DFT results

Calculations on FeO2Tl in R3 with r2SCAN meta-GGA yield a calculated density of 6.73 g/cm^3 and an energy of cohesion of 4.39 eV/atom.